Within r2SCAN+D3(BJ), a two-dimensional (2D) nanosheet of Hf2Zr2S7Se (space group Cm, #8) (1-layer-thick film) is found to have an IP of 6.5 eV.

Within WC, the (110) facet of In2GeS (space group I-42d, #122) (thickness t = 8.5 Å) is found to have an IP of 4.7 eV.

Within LDA, the (010) surface of KCl2 (space group C2/m) (6.5 Å film) is found to have an IP of 5.8 eV.

A two-dimensional (2D) nanosheet of ZrTeS4 (space group C2/m, #12) (1-layer-thick film) was studied in HSE06+D3, where its IP equals 6.3 eV.

The (11-20) facet of delafossite ScCuO2 (space group R-3m, #166) (thickness t = 4.8 Å) was studied in r²SCAN, where its IP equals 4.1 eV.

A two-dimensional (2D) nanosheet of SnPt2Se6 (space group P-31m, #162) (number of layers: 2) was studied in HSE06+D3, where its IP equals 6.2 eV.

Within SG4, the (100) facet of InGa2As3 (space group C2, #5) (thickness t = 18.4 Å) is found to have an IP of 4.7 eV.

Within r²SCAN, the (100) surface of Ba4SnF10 (space group I4/m) (9.6 Å film) is found to have an IP of 4.0 eV.